{"formula": "InGaZnO₄ in the amorphous phase", "case": "O atom (bonded to 1 Ga and 3 Zn; 2.67 Å from the defect) at an O vacancy holding one H (charge -1; as H on metal; the missing O was bonded to 1 In, 1 Ga and 1 Zn; nearest metals Ga at 1.8 Å, Zn at 2.1 Å, In at 2.6 Å, Zn at 2.7 Å and Zn at 3.3 Å)", "xc": "DFT-r2SCAN", "remark": "not checked against measurements; a learned potential made the glass; it may ionize in a larger cell; metals trap two of the electrons, and in HSE06 such forms are almost never as stable as charge +1; includes a lasting rearrangement of the glass; without the cell's charged background, about 0.2 eV higher per unit of positive charge; with the core hole its sign may differ", "initial-state O 1s core-level binding energy shift relative to the O average in the defect-free film [eV]": 0.38, "initial-state chemical shift of the O 1s XPS binding energy from the same atom's defect-free value [eV]": 0.21}